Calculated properties

We ran HSE06@PBE on a 2D sheet of 3R-WS2 [R3m, #160] (1 layer) (remark: doubtful: the step to a band edge, which was taken from another method's bands, may not hold here) and found that its electron affinity is 3.3 eV. When the Na4H3F(110) surface [P4/mmm, #123] (7.1 Å film) is calculated with DFT-PBEsol, the electron affinity is 0.8 eV. We ran SCAN on a 2D sheet of GeSb2Te4 [R3m, #160] (2 layers) (remark: doubtful) and found that its electron affinity is 4.3 eV. When the (100) surface of ScSnSe2I [I-4m2] (6.8 Å film) is calculated with DFT-PBE, the electron affinity is 4.6 eV. We ran HSE06@PBE on the chalcopyrite MgSiAs2(110) surface (6.3 Å film) and found that its electron affinity is 4.5 eV. When the half-Heusler ScNiSb(110) surface (19.2 Å film) is calculated with PBE0, the electron affinity is 3.2 eV. When a (10-10) film of MgO (about 14 Å thick, with Cd for the outermost Mg) is calculated with DFT-PBEsol, the electron affinity is 4.0 eV. When the CaFCl(11-20) surface [P63/mmc, #194] (3.9 Å film) is calculated with DFT-r2SCAN, the electron affinity is 2.2 eV.